{"compound": "HfZrS2Se2", "system": "2D form, ε_biax = +3% in plane", "method": "PBE", "energy relative to the unstrained cell [meV/atom]": 17.90, "mean in-plane stress, positive in tension [N/m]": 2.290}
{"compound": "Pb3HfTi2O9", "space_group": "Cmmm", "system": "under an applied pressure of 2 GPa", "method": "BLYP", "remark": "doubtful", "hole mass (harmonic mean over directions) [m_e]": 0.526}
{"compound": "ScInN2", "space_group": "R-3m", "system": "(0001)-plane biaxial strain: +2%", "method": "WC", "calculated smallest direct gap [eV]": 1.936}
{"compound": "Al6P2As3Sb", "space_group": "Cm", "method": "PBE", "remark": "without LO-TO splitting", "highest zone-center phonon frequency [cm-1]": 397}
{"compound": "Al3GaP4", "space_group": "P-43m", "method": "PBE", "lattice constant a [Å]": 5.504, "density [g/cm³]": 2.735, "mean distance to the nearest neighbour [Å]": 2.382, "shortest distance from P to its first shell of neighbours [Å]": 2.381, "longest distance from P to its first shell of neighbours [Å]": 2.390}
{"compound": "GdTlW2O8", "space_group": "C2/c", "method": "PBE+U", "net magnetic moment [μB/atom]": 0.58}
{"compound": "Na2Be2O3", "space_group": "P21/c", "method": "HSE06@PBE", "calculated band gap [eV]": 6.18}
{"compound": "WMo2ReSe8", "system": "2D form, at the lattice parameters of WMo2ReS8", "method": "optB86b-vdW", "work function [eV]": 4.10}
{"compound": "Ru4C", "space_group": "Pm-3m", "method": "LDA", "density of states at the Fermi level [states/eV per atom]": 1.223}
{"compound": "PdNi6AgIn4", "space_group": "Pmm2", "system": "(001)-plane biaxial strain: +1.5%", "method": "PBE", "volume [Å³/atom]": 17.3}
{"compound": "Cs3RbCl4", "space_group": "Cmmm", "system": "+1% biaxial strain in the (001) plane", "method": "PBE", "volume [Å³/atom]": 36.6}
{"compound": "yttrium orthoniobate", "space_group": "P21", "system": "(100)-plane biaxial strain: -0.8%", "method": "PBEsol", "longest distance from Nb to its first shell of neighbours [Å]": 2.160, "strain normal to the (100) plane [%]": 0.616}
{"compound": "SnSiS2F2", "space_group": "Pmn21", "method": "LDA", "hole mass (harmonic mean over directions) [m_e]": 1.159}
{"compound": "B8 aluminum monophosphide", "method": "WC", "density of states within about 0.2 eV of the Fermi level [states/eV per atom]": 0.169, "mean Fermi velocity [10⁵ m/s]": 5.767}
{"compound": "WNiAl3", "space_group": "I4mm", "system": "under an applied pressure of 10 GPa", "method": "PW91", "calculated band gap [eV]": 0.00}
{"compound": "AlGa7PAs7", "space_group": "Cm", "method": "PBE", "mean distance from the Al site to its 4 nearest neighbours [Å]": 2.476}